{"compound": "a free-standing (001) film of 4 cation layers cut from monoclinic (P21/c) ZrO2", "system": "in-plane lattice relaxed, with areas as cut, bare", "method": "r²SCAN+rVV10", "remark": "not checked against measurements; the film left that phase as it relaxed, and what it became depends on the search", "mean metal–ligand bond distance ⟨d⟩ in metal layer 1 numbered from the surface and averaged over the two faces [Å]": 2.073, "mean metal–ligand bond distance ⟨d⟩ in metal layer 2 numbered from the surface and averaged over the two faces [Å]": 2.117}
{"compound": "vacuum-separated HfO2 (111) slab containing 3 cation planes and constructed from the non-centrosymmetric orthorhombic structure (space group Pca2_1)", "system": "c as polar axis, F⁻ bound to the positive polar surface and F on O sites of the negative one, areal density 1 per 45 Å² each", "method": "r²SCAN+rVV10", "remark": "not checked against measurements", "average bond length d_avg in cation layer 1 counted from the face on the positive side of the polarization [Å]": 2.111, "average bond length d_avg in cation layer 2 counted from the face on the positive side of the polarization [Å]": 2.129, "average bond length d_avg in cation layer 3 counted from the face on the positive side of the polarization [Å]": 2.106}